| formula | space group | system | method | remark | result |
|---|---|---|---|---|---|
| Ti2CSb | R-3m, rhombohedral | - | LAK | - | D(E) averaged from about 0.2 eV below to about 0.2 eV above E_F 0.829 states/eV per atom; average Fermi velocity 3.981 10⁵ m/s |
| CuLa3Ge3 | Imm2, orthorhombic | (001) in-plane biaxial strain of -3%, no out-of-plane cell relaxation | r²SCAN | - | D(E) averaged from about 0.2 eV below to about 0.2 eV above E_F 0.724 states/eV per atom; strain-induced change in total energy 24.01 meV/atom; average in-plane stress (tensile positive) -5.447 GPa |
| LaRuIrP2 | I-4m2 | - | vdW-DF-cx | - | D(E) averaged from about 0.2 eV below to about 0.2 eV above E_F 0.429 states/eV per atom |
| rutile-type ruthenia | - | shear strain of +5.4% between the [110] and [001] directions | PBEsol | doubtful: the average over energy may be far from the value at the Fermi level itself, and can even change the other way | D(E) averaged from about 0.2 eV below to about 0.2 eV above E_F 0.587 states/eV per atom |
| MoW2Ta | Imm2, orthorhombic | - | AM05 | - | D(E) averaged from about 0.2 eV below to about 0.2 eV above E_F 0.373 states/eV per atom; average Fermi velocity 8.023 10⁵ m/s |
| Al3PdMg3Ge2 | P-62m, hexagonal | - | revTPSS | - | D(E) averaged from about 0.2 eV below to about 0.2 eV above E_F 0.188 states/eV per atom |
| CoAsTe | Pmn2_1, orthorhombic | - | r2SCAN-L | - | D(E) averaged from about 0.2 eV below to about 0.2 eV above E_F 0.245 states/eV per atom |
| Cu3Nb2 | Immm, orthorhombic | - | HSEsol | - | D(E) averaged from about 0.2 eV below to about 0.2 eV above E_F 0.502 states/eV per atom |
| AlRu2Si2 | P-3m1, trigonal | - | r²SCAN | - | D(E) averaged from about 0.2 eV below to about 0.2 eV above E_F 0.563 states/eV per atom |
| Cu2PdCa | R3m, rhombohedral | - | PBEsol | - | D(E) averaged from about 0.2 eV below to about 0.2 eV above E_F 0.370 states/eV per atom; average Fermi velocity 6.973 10⁵ m/s; VRH shear modulus G 28.96 GPa; E_VRH 75.04 GPa; C11 146.0 GPa; C12 47.30 GPa |
| W5Cu | P4/mmm | - | r2SCAN+SOC | - | D(E) averaged from about 0.2 eV below to about 0.2 eV above E_F 0.530 states/eV per atom |
| MgHfZn2 | Fm-3m | - | HSE12 | - | D(E) averaged from about 0.2 eV below to about 0.2 eV above E_F 0.231 states/eV per atom; average Fermi velocity 7.513 10⁵ m/s; VRH shear modulus G 53.75 GPa; E_VRH 133.7 GPa; C11 134.7 GPa; C12 63.13 GPa |